At the rev-vdW-DF2 level, Ni(PF3)4 adsorbed on Ni/Si-terminated NiSi(111) precovered with 3.9 I per nm² (1.54 nm² cell) shows a Ni-P bond length within the adsorbate of 2.10 Å and a F-P bond length within the adsorbate of 1.58 Å.